Computed values

With PBEsol ΔSCF on r²SCAN+rVV10 geometries, we obtain for an N atom (in C6H18N3Sn; bonded to 2 C and Sn, and to Hf of the surface) of the adsorbed product of the step O-H* + Sn(NMe2)4 → O-Sn(NMe2)3* + HNMe2 on hydroxyl-terminated monoclinic HfO$_{2}$ (-111) (terminal OH: 2.3 nm⁻², bridging OH: 2.3 nm⁻², H$_{2}$O: 2.3 nm⁻²) (at a coverage of 0.76/nm²) (remark: its lab check passed, but had no case like this; the product may have lower forms) a binding energy E$_{b}$ of the nitrogen 1s level with respect to the vacuum level of the surface without adsorbates (calibrated to one measured line) of 403.17 eV.

Calculations on a surface N atom (bonded to 3 Si; 2.0 Å below the adsorbate-free surface's top heavy atom; one of 2 alike) beside intact adsorbed CO on bare β-Si3N4(10-10) (coverage 0.76 per nm²) with PBEsol ΔSCF on r²SCAN+rVV10 geometries (remark: its lab check passed, but had no case like this; a bond of the surface opens) yield a binding energy E$_{b}$ of the nitrogen 1s level with respect to the vacuum level of the surface without adsorbates (calibrated to one measured line) of 403.46 eV and a N 1s CLS relative to the substrate component of -0.20 eV.